First-principles data

We ran DFT-PBEsol on B2 AlRu (Pm-3m, cubic) and found that its density of electronic states g(E) within roughly 0.2 eV on either side of the Fermi level is 0.778 states/eV per atom, its average Fermi velocity is 5.671 10⁵ m/s and its melting point is 2522 K. In the lab, it shows a melting point of 2000 °C (congruent, approximate).

We ran DFT (LDA) on C15 CaAl2 and found that its density of electronic states g(E) within roughly 0.2 eV on either side of the Fermi level is 0.462 states/eV per atom.